DFT results

LiHf$_{2}$Cl$_{6}$ (P$\bar{3}$1m)
functional: DFT (PBEsol)
D(E) averaged from about 0.2 eV below to about 0.2 eV above E$_{F}$: 0.762 states/eV per atom